Calculated properties

We ran r2SCAN+rVV10 on monoclinic TaScS₄ in P2/c (ISPIN = 1) and found that its density is 4.60 g/cm³ and its cohesive energy is 5.69 eV/atom.